We ran CCSD(T)//ωB97X-D3(BJ) on ZnH(OH) → ZnH + OH (gas phase) (remark: not checked against measurements) and found that its bond dissociation energy at 0 K is 4.49 eV.

We ran B2GP-PLYP-D3(BJ)//ωB97X-D3(BJ) on the gas-phase dissociation InMe3(NCMe) → InMe2(NCMe) + CH3 (NCMe: acetonitrile) (remark: not checked against measurements) and found that its bond dissociation energy at 0 K is 2.76 eV.

When the gas-phase dissociation RuF3(NH2) → RuF3 + NH2 is calculated with PBE0-D3(BJ)//ωB97X-D3(BJ) (remark: not checked against measurements; a ground state's spin is unsure), the bond dissociation energy at 0 K is 2.49 eV.

We ran CCSD(T)//ωB97X-D3(BJ) on the reaction HfFCl(g) → HfF(g) + Cl(g) (remark: not checked against measurements; spin-contaminated) and found that its bond dissociation energy at 0 K is 4.97 eV.